DFT results

| Compound | Case | Method | Remark | Number of orders of magnitude by which the uptake rate on bare Si exceeds that on Si2N2O at 250 °C | Number of orders of magnitude by which the uptake rate on bare Si exceeds that on Si2N2O at 400 °C | Number of orders of magnitude by which the uptake rate on bare Si exceeds that on Si2N2O at 550 °C |
|---|---|---|---|---|---|---|
| bare Si(100), with buckled dimers (p(2×2)) versus amorphous Si2N2O with 1.7 NH2, 3.4 OH and 3.4 NH per nm² | initial uptake of SnCl4 with no inhibitor, partial pressure of the precursor: 10 Pa | transition-state theory on HSE06-D3(BJ)//r2SCAN+rVV10 (no better than guessing on published processes) | r2SCAN+rVV10 missed its lab check on sticking probabilities; first steps on ideal surfaces, not a film's selectivity; one patch of a glass that a learned potential made; the slab has a lower form; this approach missed its lab check on selectivity; uptake on Si2N2O may be too high; uptake on bare Si may be too high | 1.1 | 1.8 | 2.4 |